Calculated properties

* MoSe2 5-layer with stacking sequence AbA/BcB/CaC/BcB/CaC, anion positions in capital letters, lowest atomic plane first: LDA (remark: not checked against measurements; the LDA lacks long-range dispersion) areal binding energy per interlayer interface 12.86 meV Å⁻²